[B2GP-PLYP-D3(BJ)//ωB97X-D3(BJ)] polar dissociation of an isolated CF₃CH₂OCF₂CHF₂ molecule to CF₃CH₂OCF₂⁺ and CHF₂⁻ by electron impact, parent molecule: 1,1,2,2-tetrafluoroethyl 2,2,2-trifluoroethyl ether (remark: not checked against measurements): minimum energy thermochemically required for the reaction at 0 K = 10.89 eV
[LAK on r²SCAN geometries] amorphous In-Zn-O with In:Zn = 1:3, Zn atom (neighbours O at 1.93, 1.95, 1.97 and 2.16 Å; nearest metal Zn at 2.98 Å; 2.23 Å from the defect) at interstitial H (charge +1; as a hydroxyl; nearest metals Zn at 2.2 Å, Zn at 2.3 Å, In at 2.7 Å, In at 2.8 Å and Zn at 2.9 Å) (remark: such values missed their lab check; a learned potential made the glass): ⁶⁷Zn NQCC (C_Q) = 24.8 MHz, electric-field-gradient (EFG) asymmetry η = 0.53
[r²SCAN+rVV10] Ru(0001)-p(2×2)-O (θ = 1/4, hcp sites), surface Ru atom (bonded to H and 9 Ru, and to N and Si of the adsorbate; 1.1 Å below the adsorbate-free surface's top heavy atom; one of 2 alike) beside reacted trisilylamine (split into H4NSi3 (on O and Ru) and 5 × H (on Ru)), coverage 0.99 per nm² (remark: other products may be lower): bonded Ru–H distance = 1.91 Å, shortest Ru–Ru bond = 2.63 Å, longest Ru-Ru bond distance = 2.83 Å, length of the Ru-N bond to the adsorbed species = 2.22 Å, length of the Ru-Si bond to the adsorbed species = 2.43 Å
[RPBE ΔSCF on r²SCAN+rVV10 geometries] clean Cu(111), C atom (bonded to 3 H and Sb; one of 3 alike) of intact adsorbed SbMe3, coverage 1.14 per nm² (remark: not checked against measurements): core-level C 1s binding-energy shift (relative to C bonded to 3 H and Sb in gaseous SbMe3, after adding the adsorbate-free surface's work function) = -0.84 eV
[HSE06 + one-dimensional multiphonon theory] α-quartz SiO2 (space group P3221), interstitial O, net spin 1 μB at charge -1 and 0 μB at charge -2, in a metastable form at charge -1 (remark: from an extrapolated curve; other routes probably dominate; such values missed their lab check badly, and real capture can be far faster): direct multiphonon-emission cross section for valence-band hole capture at 300 K, q = -2 = 5e-23 cm², direct multiphonon-emission cross section for valence-band hole capture at 150 K, q = -2 = 7.4e-24 cm², direct multiphonon-emission cross section for valence-band hole capture at 450 K, q = -2 = 4.8e-22 cm², hole capture coefficient Cp at 300 K by direct multiphonon capture, initial charge state -2 = 2.8e-16 cm³/s, activation energy of the hole capture cross section near 300 K for charge state -2 = 0.12 eV
[HSE06 on r²SCAN geometries] low-density non-crystalline InGaZnO₄ (mass density 5.24 g/cm³), O atom (neighbours Ga at 1.96 Å (which has 5 O), In at 2.07 Å (5 O), In at 2.08 Å (4 O); 3.39 Å from the defect) at an O vacancy (charge +1; the missing O was bonded to 2 In and 1 Ga; nearest metals In at 1.9 Å, In at 2.0 Å, Ga at 2.1 Å, Ga at 2.9 Å and In at 3.5 Å) (remark: not checked against measurements; a learned potential made the glass; this form is never the stable one in HSE06): isotropic ¹⁷O hyperfine constant a_iso = -65.4 MHz, oxygen-17 principal hyperfine parameter A of smallest magnitude = -54.0 MHz, ¹⁷O HFC tensor principal value of intermediate magnitude = -54.4 MHz, largest-magnitude principal value of the ¹⁷O hyperfine tensor = -87.8 MHz
[optB88-vdW//rev-vdW-DF2] HF adsorbed on Si-terminated TaSi2(10-12) (remark: the same calculation in rev-vdW-DF2 missed its lab check): E_ads (negative if bound) = -0.24 eV
[LDA] La-doped polar orthorhombic HfO₂ (Pca2₁) with La on 12.5% of cation sites and charge-compensating vacancies on 3.12% of O sites, (001) film at 0% biaxial strain, one quasi-random Hf28La4O62 cell, single domain, axis 1 the long one and 3 along the polarization as counted from fluorite (remark: not checked against measurements): elastic stiffness constant C11 = 338 GPa, elastic stiffness constant C22 = 367 GPa, elastic stiffness constant C33 = 387 GPa, elastic stiffness constant C23 = 140 GPa, elastic stiffness constant C13 = 131 GPa, elastic stiffness constant C12 = 144 GPa